Hf0.5Zr0.5O2 in the polar orthorhombic Pca2_1 structure with Al replacing 6.25% of the cations and O vacancies on 1.56% (compensating) and 3.12% (uncompensated) of the O sites (unstressed, one Hf15Zr15Al2O61 SQS, uniform polarization inversion, polar → tetragonal → reversed polar) was studied in LDA (remark: not checked against measurements), where its polarization switching barrier equals 68.8 meV per formula unit, its total energy change on polarization reversal with the dopant configuration frozen equals 59.0 meV per formula unit and its P_sp (half the switching charge along c) equals 54.2 μC/cm². polar Pca2₁ Hf0.5Zr0.5O2 containing Sc on 6.25% of cation sites together with compensating O-site vacancies on 1.56% of O sites ((111)-oriented film at 0% epitaxial strain, biaxial, one Hf15Zr15Sc2O63 special quasirandom structure, uniform switching through the t-phase) was studied in PBEsol (remark: not checked against measurements), where its polarization switching barrier equals 46.2 meV per formula unit, its total energy change on polarization reversal with the dopant configuration frozen equals 5.7 meV per formula unit and its P_sp (half the switching charge along c) equals 50.7 μC/cm². Pca2₁ ZrO2 with 6.25% Ti on the cation sites ((111)-oriented film at -1% epitaxial strain, biaxial, one Zr30Ti2O64 special quasirandom structure, uniform switching through the t-phase) was studied in r2SCAN+rVV10 (remark: not checked against measurements), where its polarization switching barrier equals 35.1 meV per formula unit, its total energy change on polarization reversal with the dopant configuration frozen equals 0.5 meV per formula unit, its P_sp (half the switching charge along c) equals 55.7 μC/cm² and its out-of-plane spontaneous polarization equals 32.8 μC/cm². Within r²SCAN, wurtzite Al0.67Sc0.33N with La on 16.7% of the cation sites ((0001) film at -3% biaxial strain, one quasi-random Al24Sc16La8N48 cell, lowest unconstrained path found for polarization reversal in 48 formula units) (remark: not checked against measurements) is found to have a polarization switching barrier of 36.9 meV per formula unit. Zn and Nb co-doped wurtzite GaN (25% and 12.5% of cation sites, respectively) (0 GPa, one Ga30Zn12Nb6N48 quasirandom supercell, lowest of the unconstrained ferroelectric switching paths found, 48 formula units) was studied in PBEsol (remark: not checked against measurements), where its polarization switching barrier equals 80.8 meV per formula unit. Within PBEsol, the polar Pca2₁ phase of HfO2 with 3.12 cat.% Gd and 3.12 cat.% Nb (unstressed, one Hf30GdNbO64 SQS, uniform polarization inversion, polar → tetragonal → reversed polar) (remark: not checked against measurements) is found to have a polarization switching barrier of 69.4 meV per formula unit, a total energy change on polarization reversal with the dopant configuration frozen of -1.9 meV per formula unit and a P_sp (half the switching charge along c) of 54.1 μC/cm². Within PBEsol, polar Pca2₁ Hf0.5Zr0.5O2 containing Mg on 3.12% of cation sites together with compensating O-site vacancies on 1.56% of O sites ((001) film, biaxial strain ε = +2%, one Zr16Hf15MgO63 quasirandom cell, lowest-lying unconstrained +P to −P path found, 32 f.u.) (remark: not checked against measurements; the path passes a structure below both polar states; its saddle is one of uniform reversal) is found to have a polarization switching barrier of 15.3 meV per formula unit. Ga-doped wurtzite Al0.75Sc0.25N with Ga on 16.7% of cation sites ((0001) film, biaxial strain ε = +3%, one Al28Sc12Ga8N48 quasirandom cell, lowest-lying unconstrained +P to −P path found, 48 f.u.) was studied in LDA (remark: not checked against measurements), where its polarization switching barrier equals 55.6 meV per formula unit. Within LDA, Pca2₁ Hf0.5Zr0.5O2 with 6.25% Ti on the cation sites ((111)-oriented film at +3% epitaxial strain, biaxial, one Hf15Zr15Ti2O64 special quasirandom structure, uniform switching through the t-phase) (remark: not checked against measurements) is found to have a polarization switching barrier of 28.6 meV per formula unit, a total energy change on polarization reversal with the dopant configuration frozen of 4.6 meV per formula unit and a P_sp (half the switching charge along c) of 45.9 μC/cm². Y-doped wurtzite GaN with Y on 8.33% of cation sites (fully relaxed, one Ga44Y4N48 SQS, uniform switching through the layered hexagonal (P6_3/mmc) structure) was studied in PBEsol (remark: not checked against measurements), where its polarization switching barrier equals 391.7 meV per formula unit and its total energy change on polarization reversal with the dopant configuration frozen equals 0.3 meV per formula unit. wurtzite Al0.83Sc0.17N with compensating vacancies on 2.08% of the cation sites and compensating vacancies on 2.08% of the N sites (stress-free, one quasi-random Al39Sc8N47 cell, lowest unconstrained path found for polarization reversal in 48 formula units) was studied in r²SCAN (remark: not checked against measurements), where its polarization switching barrier equals 62.5 meV per formula unit. Within HSE06 on r2SCAN+rVV10 geometries, polar Pca2₁ Hf0.5Zr0.5O2 containing Ca on 3.12% of cation sites together with compensating O-site vacancies on 1.56% of O sites ((001) film, biaxial strain ε = -1%, one Zr16Hf15CaO63 quasirandom cell, lowest-lying unconstrained +P to −P path found, 32 f.u.) (remark: not checked against measurements) is found to have a polarization switching barrier of 34.3 meV per formula unit. ferroelectric Pca21-phase HfO2 with uncompensated V_O (1.56% of O sites) ((001) film at +2% biaxial strain, Hf32O63 cell, uniform polarization reversal with the polar and spacer layers swapping roles) was studied in LDA (remark: not checked against measurements), where its polarization switching barrier equals 37.6 meV per formula unit, its total energy change on polarization reversal with the dopant configuration frozen equals 9.1 meV per formula unit and its P_sp (half the switching charge along c) equals 51.7 μC/cm². Within r2SCAN+rVV10, wurtzite AlN:Si with 12.5% cation-site substitution and 4.17% of cation sites vacant for charge compensation (0 GPa, one Al40Si6N48 quasirandom supercell, lowest of the unconstrained ferroelectric switching paths found, 48 formula units) (remark: not checked against measurements) is found to have a polarization switching barrier of 82.3 meV per formula unit. Y–Sc co-doped polar o-phase HfO2 (Pca2_1) with Y on 6.25% and Sc on 6.25% of cation sites, compensated by vacancies on 3.12% of O sites (fully relaxed at zero stress, one Hf28Y2Sc2O62 special quasirandom structure, uniform switching path that exchanges the polar and spacer layers) was studied in r2SCAN+rVV10 (remark: not checked against measurements), where its polarization switching barrier equals 45.1 meV per formula unit, its total energy change on polarization reversal with the dopant configuration frozen equals 16.7 meV per formula unit and its P_sp (half the switching charge along c) equals 45.4 μC/cm². Within PBEsol, polar Pca2₁ ZrO2 containing Nd on 6.25% of cation sites together with compensating O-site vacancies on 1.56% of O sites (0 GPa, one Zr30Nd2O63 quasirandom supercell, lowest of the unconstrained ferroelectric switching paths found, 32 formula units) (remark: not checked against measurements) is found to have a polarization switching barrier of 27.2 meV per formula unit. polar Pca2₁ Hf0.5Zr0.5O2 containing La on 6.25% of cation sites together with compensating O-site vacancies on 1.56% of O sites ((001) film, biaxial strain ε = -3%, one Hf15Zr15La2O63 quasirandom cell, lowest-lying unconstrained +P to −P path found, 32 f.u.) was studied in HSE06 on r2SCAN+rVV10 geometries (remark: not checked against measurements; the path passes a structure below both polar states), where its polarization switching barrier equals 28.0 meV per formula unit. Mg and Zr co-doped wurtzite GaN (8.33% and 8.33% of cation sites, respectively) (0 GPa, one Ga40Mg4Zr4N48 quasirandom supercell, lowest of the unconstrained ferroelectric switching paths found, 48 formula units) was studied in PBEsol (remark: not checked against measurements), where its polarization switching barrier equals 96.0 meV per formula unit. polar Pca2₁ HfO2 containing Ca on 3.12% of cation sites together with compensating O-site vacancies on 1.56% of O sites ((111)-oriented film at -1% epitaxial strain, biaxial, one Hf31CaO63 special quasirandom structure, uniform switching through the t-phase) was studied in r²SCAN (remark: not checked against measurements), where its polarization switching barrier equals 68.5 meV per formula unit, its total energy change on polarization reversal with the dopant configuration frozen equals 19.7 meV per formula unit and its P_sp (half the switching charge along c) equals 49.7 μC/cm². Within r²SCAN, Ga-doped wurtzite Al0.83Sc0.17N with Ga on 8.33% of cation sites (0 GPa, one Al36Sc8Ga4N48 quasirandom supercell, lowest of the unconstrained ferroelectric switching paths found, 48 formula units) (remark: not checked against measurements) is found to have a polarization switching barrier of 75.4 meV per formula unit. polar orthorhombic (Pca21) Hf0.5Zr0.5O2 with La on 6.25% of the cation sites, Ge on 3.12% of the cation sites and compensating vacancies on 1.56% of the O sites (stress-free, one quasi-random Zr15Hf14La2GeO63 cell, uniform polarization reversal through the tetragonal structure) was studied in r2SCAN+rVV10 (remark: not checked against measurements; includes an atom's hop to another site), where its polarization switching barrier equals 34.4 meV per formula unit, its total energy change on polarization reversal with the dopant configuration frozen equals -5.6 meV per formula unit and its P_sp (half the switching charge along c) equals 46.7 μC/cm². Y-doped wurtzite Al0.75Sc0.25N with Y on 12.5% of cation sites (0 GPa, one Al30Sc12Y6N48 quasirandom supercell, lowest of the unconstrained ferroelectric switching paths found, 48 formula units) was studied in r²SCAN (remark: not checked against measurements), where its polarization switching barrier equals 48.9 meV per formula unit. Pca2₁ Hf0.5Zr0.5O2 with 6.25% Si on the cation sites ((111)-oriented film at 0% epitaxial strain, biaxial, one Hf15Zr15Si2O64 special quasirandom structure, uniform switching through the t-phase) was studied in LDA (remark: not checked against measurements; the tetragonal structure is distorted), where its polarization switching barrier equals 27.3 meV per formula unit, its total energy change on polarization reversal with the dopant configuration frozen equals 8.9 meV per formula unit and its P_sp (half the switching charge along c) equals 48.1 μC/cm². Within r2SCAN+rVV10, polar o-HfO2 co-doped with cation-site Y (3.12%) and anion-site F (1.56%) (0 GPa, one Hf31YO63F quasirandom supercell, lowest of the unconstrained ferroelectric switching paths found, 32 formula units) (remark: not checked against measurements) is found to have a polarization switching barrier of 58.6 meV per formula unit. Within r²SCAN, Mg and Si co-doped wurtzite GaN (25% and 25% of cation sites, respectively) (fully relaxed, one Ga24Mg12Si12N48 SQS, uniform switching through the layered hexagonal (P6_3/mmc) structure) (remark: not checked against measurements) is found to have a polarization switching barrier of 414.6 meV per formula unit, a total energy change on polarization reversal with the dopant configuration frozen of 18.8 meV per formula unit and a P_sp (half the switching charge along c) of 133.2 μC/cm². Y-doped wurtzite GaN with Y on 8.33% of cation sites ((0001) layer under equibiaxial strain of -1%, one Ga44Y4N48 special quasi-random cell, domain-wall-free polarity inversion through the h-BN-like layered structure) was studied in r2SCAN+rVV10 (remark: not checked against measurements), where its polarization switching barrier equals 555.1 meV per formula unit and its total energy change on polarization reversal with the dopant configuration frozen equals 0.4 meV per formula unit. the polar Pca2₁ phase of ZrO2 with 3.12 cat.% Y and 3.12 cat.% Ta (fully relaxed at zero stress, one Zr30YTaO64 special quasirandom structure, uniform switching path that exchanges the polar and spacer layers) was studied in r²SCAN (remark: not checked against measurements; another path to the same state is lower), where its polarization switching barrier equals 71.8 meV per formula unit. Within PBEsol, Zn and Hf co-doped wurtzite GaN (4.17% and 4.17% of cation sites, respectively) (0 GPa, one Ga44Zn2Hf2N48 quasirandom supercell, lowest of the unconstrained ferroelectric switching paths found, 48 formula units) (remark: not checked against measurements) is found to have a polarization switching barrier of 109.3 meV per formula unit. Within r²SCAN, Lu-doped wurtzite Al0.67Sc0.33N with Lu on 2.08% of cation sites (fully relaxed, one Al31Sc16LuN48 SQS, uniform switching through the layered hexagonal (P6_3/mmc) structure) (remark: not checked against measurements) is found to have a polarization switching barrier of 89.3 meV per formula unit, a total energy change on polarization reversal with the dopant configuration frozen of 2.6 meV per formula unit and a P_sp (half the switching charge along c) of 109.7 μC/cm². Within r²SCAN, Cd-doped wurtzite ZnO with Cd on 25% of cation sites (0 GPa, one Zn36Cd12O48 quasirandom supercell, lowest of the unconstrained ferroelectric switching paths found, 48 formula units) (remark: not checked against measurements) is found to have a polarization switching barrier of 53.8 meV per formula unit. polar Pca2₁ Hf0.5Zr0.5O2 containing Cr on 6.25% of cation sites together with compensating O-site vacancies on 1.56% of O sites (unstressed, one Hf15Zr15Cr2O63 SQS, uniform polarization inversion, polar → tetragonal → reversed polar) was studied in r2SCAN+rVV10 (remark: not checked against measurements; the tetragonal structure is distorted), where its polarization switching barrier equals 74.6 meV per formula unit, its total energy change on polarization reversal with the dopant configuration frozen equals 28.9 meV per formula unit and its P_sp (half the switching charge along c) equals 48.2 μC/cm². Within LDA, Ca and Si co-doped wurtzite AlN (8.33% and 8.33% of cation sites, respectively) ((0001) film, biaxial strain ε = +3%, one Al40Ca4Si4N48 quasirandom cell, lowest-lying unconstrained +P to −P path found, 48 f.u.) (remark: not checked against measurements) is found to have a polarization switching barrier of 67.4 meV per formula unit.